Computed values

LiCr2Mo3O12 (P-1, no. 2), (100) face by the study of adsorption in HSE06 (starting from r2SCAN's structures) → adsorption energy of OH by HSE06 0.17 eV
wolframite-type GaTaO4 (P2/c, no. 13), (010) face, slab: large by the study of adsorption in HSE06 (starting from r2SCAN's structures) → adsorption energy of OH by HSE06 2.32 eV
Mg5Nb4O15 (P-3, no. 147), (0001) face, slab: large by the study of adsorption in HSE06 (starting from r2SCAN's structures) → adsorption energy of OH by HSE06 2.21 eV
MgNiHfTi3O10 (P2/m, no. 10), (011) face, slab: large by the study of adsorption in HSE06 (starting from r2SCAN's structures) → adsorption energy of OH by HSE06 1.37 eV
wolframite-type ScTaO4, (010) face, slab: large by the study of adsorption in HSE06 (starting from r2SCAN's structures) → adsorption energy of OH by HSE06 2.09 eV
CsNb3O8 (Pnma), (001) surface by the study of adsorption in HSE06 (starting from r2SCAN's structures) → adsorption energy of OH by HSE06 2.46 eV
Mg2RhSnSbO8 (C2, no. 5), (100) face, slab: large by the study of adsorption in HSE06 (starting from r2SCAN's structures) → adsorption energy of OH by HSE06 1.80 eV
NaInGe2O6 (C2/c, no. 15), (110) face, slab: large by the study of adsorption in HSE06 (starting from r2SCAN's structures) → adsorption energy of OH by HSE06 2.08 eV
AlSbO4 (P21/c, no. 14), (010) face, slab: large by the study of adsorption in HSE06 (starting from r2SCAN's structures) → adsorption energy of OH by HSE06 1.50 eV